First-principles data

silicon-rich amorphous SiN:H network in which H makes up 13% of the atoms (Si₅₂N₅₆H₁₆ cell), reaction Si-H + H2 → Si-H + H2 of one molecule with one Si-H bond, at one 1.48 Å bond picked as typical, with the attacked Si bonded to 1 H and 3 N, and the leaving H to 1 Si, with the molecule beside it, before it reacts; r2SCAN+rVV10 (remark: the glass is a bond-switching model); distance between the attacked Si and the leaving H 1.48 Å; distance of the molecule's attacking hydrogen atom from the attacked silicon atom 3.94 Å; internuclear distance r between the attacking and transferred H atoms of the molecule 0.75 Å; d(H_leaving–H_transferred) 2.55 Å